DFT results

Compound	Space group	Theory	Result
La2Ir4AuSb3	P-4m2, no. 115	r²SCAN	ε″ (interband, 0.5 eV) 31; ε″ (interband, 0.75 eV) 27; ε″ (interband, 1 eV) 33; ε″ (interband, 1.25 eV) 28; ε″ (interband, 1.5 eV) 22; ε″ (interband, 2 eV) 16
Ru2WAl	Fm-3m, no. 225	r²SCAN	ε″ (interband, 0.5 eV) 28; ε″ (interband, 0.75 eV) 25; ε″ (interband, 1 eV) 17; ε″ (interband, 1.25 eV) 11; ε″ (interband, 1.5 eV) 10; ε″ (interband, 2 eV) 16
Fe2Rh4GaAl	P4/mmm, no. 123	r²SCAN	ε″ (interband, 0.5 eV) 9.5; ε″ (interband, 0.75 eV) 14; ε″ (interband, 1 eV) 15; ε″ (interband, 1.25 eV) 15; ε″ (interband, 1.5 eV) 20; ε″ (interband, 2 eV) 25
Nb6Zn6N	Fd-3m, no. 227	r²SCAN	ε″ (interband, 3 eV) 20; ε″ (interband, 5 eV) 9.6
SrCa5Zn6	Cmmm, no. 65	r²SCAN	ε″ (interband, 0.5 eV) 61; ε″ (interband, 0.75 eV) 18; ε″ (interband, 1 eV) 9.1; ε″ (interband, 1.25 eV) 6.1; ε″ (interband, 1.5 eV) 4.9; ε″ (interband, 2 eV) 11
Hf2ZrAgN	P4/mmm, no. 123	r²SCAN	ε″ (interband, 0.5 eV) 0.82; ε″ (interband, 0.75 eV) 6.8; ε″ (interband, 1 eV) 24; ε″ (interband, 1.25 eV) 23; ε″ (interband, 1.5 eV) 19; ε″ (interband, 2 eV) 22
Mg5Rh3	I4/mmm, no. 139	r²SCAN	ε″ (interband, 0.5 eV) 84; ε″ (interband, 0.75 eV) 46; ε″ (interband, 1 eV) 30; ε″ (interband, 1.25 eV) 26; ε″ (interband, 1.5 eV) 23; ε″ (interband, 2 eV) 13
Ti3NbN	C2/m, no. 12	r²SCAN	ε″ (interband, 0.5 eV) 93; ε″ (interband, 0.75 eV) 53; ε″ (interband, 1 eV) 40; ε″ (interband, 1.25 eV) 34; ε″ (interband, 1.5 eV) 29; ε″ (interband, 2 eV) 22
LaIr2In7	I4/mmm, no. 139	r²SCAN	ε″ (interband, 3 eV) 11; ε″ (interband, 5 eV) 7.2
Mg3Zr	Pm-3m, no. 221	r²SCAN	ε″ (interband, 3 eV) 17; ε″ (interband, 5 eV) 3.9
Ca2MgAu2	P4/mbm, no. 127	r²SCAN	ε″ (interband, 3 eV) 3.1; ε″ (interband, 5 eV) 4.5
Y2Au3Zn	Fmmm, no. 69	r²SCAN	ε″ (interband, 3 eV) 5.4; ε″ (interband, 5 eV) 6.1
ZrAs2Se	P4mm, no. 99	r2SCAN+rVV10	ε″ (interband, 3 eV) 12; ε″ (interband, 5 eV) 9.5
LaCu5	F-43m	r²SCAN	ε″ (interband, 3 eV) 14; ε″ (interband, 5 eV) 8.9
Sr2Pd4ZnGa3	P-4m2, no. 115	r²SCAN	ε″ (interband, 0.5 eV) 90; ε″ (interband, 0.75 eV) 47; ε″ (interband, 1 eV) 36; ε″ (interband, 1.25 eV) 22; ε″ (interband, 1.5 eV) 19; ε″ (interband, 2 eV) 10
Sr2PtCu	R3m	r2SCAN+rVV10	ε″ (interband, 0.5 eV) 15; ε″ (interband, 0.75 eV) 32; ε″ (interband, 1 eV) 20; ε″ (interband, 1.25 eV) 13; ε″ (interband, 1.5 eV) 11; ε″ (interband, 2 eV) 5.9